First-principles data

r²SCAN predicts that a freestanding 1.16-nm-thick (100)-oriented thin film of cubic Ir (Fm3̄m) (6-atomic-layer slab, ordered F adsorption on the top side at a coverage of 6.7 × 10¹⁴ atoms/cm², conduction along [011] at 300 K) (remark: not checked against measurements) has a conductance per unit width in the ballistic limit of 17.5 G₀/nm, an area-normalized ballistic conductance of 1.17 ×10¹⁵ S/m², a Sharvin conductance per unit area relative to the bulk value of 0.586, a ratio of electrical conductivity to that of the bulk for a common constant relaxation time of 0.408 and a ballistic conductance relative to the clean film along the same crystal direction of 0.693.

ωB97M-V//r²SCAN+rVV10 gives the reaction AlI* + 2 F* → Al vacancy + AlF2I(g) at a top Al atom (originally bonded to 5 F) on 5-fold site of α-AlF₃(011̄2) (surface unit cell of 1.92 nm²) (remark: not checked against measurements; a state may be metastable) an E_des of the etch product of 4.81 eV.

HSE06 on r²SCAN geometries gives an In atom (bonded to 5 O; 2.51 Å from the defect) at interstitial H (charge -1; as a hydroxyl; nearest metals In at 2.5 Å, Ga at 2.6 Å, Ga at 2.7 Å, In at 2.8 Å and Ga at 2.9 Å) in amorphous InGaZnO4 (remark: such values missed their lab check, which had only other elements; a learned potential made the glass; metals trap two of the electrons, and in HSE06 such forms are almost never as stable as charge +1) a nuclear quadrupole interaction constant C_Q(¹¹⁵In) of 321 MHz.

r²SCAN predicts that interstitially incorporated Cu in amorphous GeS₂ (defect charge +1, ensemble average over cells) (remark: a learned potential made the glass; the guest binds to a flaw of the glass in some cells) has a Q_Bader(Cu) at the initial minimum of the migration path of 0.55 e, a total spin moment at the initial state (IS) of the hop of 0 μ_B, a dNN(Cu) in the initial state of migration of 2.20 Å and an elastic strain energy of the glass network at the start of migration of 0.32 eV.

LC-ωPBE-D3(BJ)/SMD//B3LYP-D4 gives the aqueous cleavage of the Ge-Ge bond of GeH2(GeH3)-GeH3 (a cluster model of germanium) by water (helped by HF) (3 further explicit waters, etchant at 1 mol/L, an alternative to the lowest path found, direct path with no adduct) (remark: this method missed its lab check; rough, as a constrained structure stands in for a saddle; ωB97M-V's barriers for Ge and SiGe are far above those from measured etch rates) a Gibbs energy of activation at 25 °C taken as the largest increase from the reactants or any preceding minimum of 186.4 kJ/mol.

CCSD(T)//ωB97X-D3(BJ) gives the gas-phase dissociative electron attachment e⁻ + SiMe(SH) → Si(SH) + CH3⁻ (remark: not checked against measurements) a minimum energy thermochemically required for the reaction at 0 K of 3.00 eV.

CCSD(T)//ωB97X-D3(BJ) gives the gas-phase dissociative ionization e⁻ + TiCl3Br → TiCl3 + Br⁺ + 2 e⁻ (remark: not checked against measurements; some of this molecule's thresholds have a large triples correction) a minimum energy thermochemically required for the reaction at 0 K of 14.97 eV.

RPBE on rescaled r²SCAN geometries predicts that a freestanding 1.34-nm-thick (010)-oriented thin film of orthorhombic NiSi (Pnma) ([001] transport, 8 ML slab, 300 K) (remark: not checked against measurements) has a width-normalized ballistic conductance at ΔEF = -0.2 eV of 6.55 G₀/nm, a width-normalized ballistic conductance at ΔEF = -0.1 eV of 7.52 G₀/nm, a width-normalized ballistic conductance at ΔEF = +0.1 eV of 7.66 G₀/nm and a width-normalized ballistic conductance at ΔEF = +0.2 eV of 7.33 G₀/nm.

PBE0-D3(BJ) predicts that the gas-phase reaction GaMe2(OtBu) → GaMe(OtBu) + Me (remark: not checked against measurements) has a bond-breaking enthalpy at 298 K of 300.0 kJ/mol and an entropy of reaction at 298 K and 1 bar of 162 J/(mol K).

r²SCAN+rVV10 predicts that partially F-substituted Si(110):H (one H per top Si atom, 0.8 H nm⁻² exchanged for F) (surface unit cell of 1.25 nm²) (remark: from a provisional projection) has an arithmetic mean of the F-Si ICOHP over added F atoms bonded to 1 Si of -7.85 eV and a mean F-Si bond order (ICOBI) for added F bonded to 1 Si of 0.64.

HSE06 gives iron replacing tin (Fe_Sn) in tetragonal rutile SnO₂ (charge -1, spin 5/2, about D2h symmetry, nucleus: O with 2 Sn at 2.03 to 2.04 Å and 1 Fe at 2.04 Å, 2.04 Å from the atom with the most spin, mean of 4 alike) a l = 1 component of the spin population in the atom's PAW sphere of 0.076 electrons.

r²SCAN gives self-trapped holes (peroxide, charge state +2) in amorphous In-Ga-O (In:Ga = 1:2) (charge +2, as a peroxide ion, with O bonded to Ga at 1.95 Å, Ga at 2.00 Å, and O bonded to Ga at 2.04 Å, In at 2.20 Å) (remark: a learned potential made the glass) a r(O–O) of 1.468 Å, a highest defect-mode frequency in the harmonic, fixed-host approximation of 887 cm^-1 and an average net Bader charge on that O of -0.71 e.

r²SCAN + dilute-defect thermodynamics gives tetragonal Mo₅Si₃ (I4/mcm) (0.2 at.% Mo-rich) (remark: this method missed its lab check on diffusion in compounds) a Q_eff (Mo vacancy, ∥ c, 300 °C), formation plus migration of 3.66 eV, a Q_eff (Si vacancy, ∥ c, 300 °C), formation plus migration of 1.80 eV, a total effective activation energy Qc for diffusion parallel to the c axis by the Mo antisite/vacancy defect pair at 300 °C, sum of formation and migration terms of 4.47 eV, a total effective activation energy Qc for diffusion parallel to the c axis by the Si antisite/vacancy defect pair at 300 °C, sum of formation and migration terms of 7.12 eV, an effective activation energy of Mo interstitial diffusion along the c axis at 300 °C (formation + migration) of 6.65 eV and an effective activation energy of Si interstitial diffusion along the c axis at 300 °C (formation + migration) of 5.88 eV.

PBEsol on r²SCAN+rVV10 geometries gives the 6-cation-layer free-standing (100) slab of C2/m θ-Al₂O₃ (indexed on a 11.8 × 2.9 × 5.6 Å cell, 2×1 cell, with 2 × (O replaced by 2 F) on each face per 33 Å² cell) (remark: not checked against measurements) an E_surf (mean of both faces, relative to the crystal and free HF and H2O at 0 K) of 0.12 J/m², an energy relative to the bulk α (corundum, R-3c) phase and free HF and H2O at 0 K of 115.7 meV per cation, an energy of the crystal that it was cut from relative to the bulk α (corundum, R-3c) phase of 94.7 meV per cation, a formation energy of the F-substituted slab from the clean slab and HF with loss of H₂O, per O replaced by 2 F (negative if favourable) of -0.616 eV and an abs(E_vac(top face) − E_vac(bottom face)) of 0.00 eV.

ωB97M(2)//PBE0-D3(BJ) gives the gas-phase reaction Mg(OEt)2 + H2O → Mg(OH)(OEt) + EtOH (remark: not checked against measurements; the saddle lies below the separated products; the reactants first form a complex; the barrier from the reactants' complex may be much higher) a single-step enthalpy of the transition state relative to separated reactants at 298 K of -78.5 kJ/mol.

r²SCAN predicts that substitutional bismuth on an tungsten site in a-WN (site-averaged) (remark: a learned potential made the glass) has a QB(Bi) of 0.99 e, a Bader volume of Bi of 18.1 Å3, a μ(Bi) of 0.0 μ_B and a dNN of Bi of 2.24 Å.

r²SCAN predicts that Y/Ta co-doped tetragonal ZrO₂ (P42/nmc) with 3.12% Y and 3.12% Ta on the cation sites (fully relaxed, single Zr₃₀YTaO₆₄ SQS) (remark: not checked against measurements) has a computed VBM–CBM gap (counting any defect levels) of 4.45 eV.

CCSD(T)//ωB97X-D3(BJ) gives the capture of a free electron by vapor-phase ReO₃(OH) with dissociation to ReO₃⁻ + OH (remark: not checked against measurements; some of this molecule's thresholds have a large triples correction) a minimum energy thermochemically required for the reaction at 0 K of 1.05 eV.

ωB97M-V//ωB97X-D3(BJ) predicts that the gas-phase reaction Mo(MeCp)(CO)(NO) + B(OH)(OSiH3)2 → MoH(OB(OSiH3)2)(MeCp)(CO)(NO) (second reactant: a molecular model of boron's hydroxyl; surface modeled: silica) (remark: not checked against measurements) has a ΔH of reaction at 298 K of -116.1 kJ/mol, a ΔG of reaction at 100 °C and 1 bar of -39.9 kJ/mol, a ΔG of reaction at 200 °C and 1 bar of -18.6 kJ/mol, a ΔG of reaction at 300 °C and 1 bar of 2.7 kJ/mol and a ΔG of reaction at 400 °C and 1 bar of 23.8 kJ/mol.

rev-vdW-DF2 gives the reaction Ti(CH3CH(CH2)CH3)I3* + H* → TiI3* + CH3CH(CH3)CH3* on Al-terminated Al3Ti(110) (remark: this method puts whole depositions too far uphill) a reaction energy relative to isolated adsorbed species, without coadsorbate interactions of -0.62 eV.

HSE06-D3//r²SCAN+rVV10 predicts that SiCl₄ adsorbed on single-layer MoS₂ without a substrate (non-dissociative adsorption, θ = 0.72 nm⁻²) (remark: not checked against measurements) has an energy of adsorption, negative when adsorption is favorable of -0.62 eV.

rev-vdW-DF2 gives Al(CH₃)₂(ads) on NiAl(110) (Al/Ni-terminated, precovered with Cp at 2.4 × 10¹⁴ cm⁻²) (1.64 nm² surface supercell) (remark: the search may have missed a lower arrangement of the layer) a minimum bond length from adsorbed-species aluminum to surface nickel of 2.53 Å, a shortest bond from adsorbate Al to surface Al of 2.92 Å, an Al-C bond length of the adsorbed species of 2.01 Å and a C-H bond length of the adsorbed species of 1.10 Å.

RPBE//rev-vdW-DF2 gives the surface reaction Al(Me-amd)Cl₂(ads) → Al(Me-amd)Cl(ads) + Cl(ads) on Al₃Sc(111) with Al/Sc termination (Me-amd: N,N'-dimethylacetamidinate) (remark: this method puts whole depositions too far uphill; a pose with a barely broken bond is lower) a reaction energy relative to isolated adsorbed species, without coadsorbate interactions of -0.50 eV.

rev-vdW-DF2 predicts that NbCl₅ on Ru(0001) with every fcc hollow filled by H (non-dissociative adsorption, θ = 0.99 nm⁻²) (remark: not checked against measurements) has an energy of adsorption, negative when adsorption is favorable of -0.50 eV.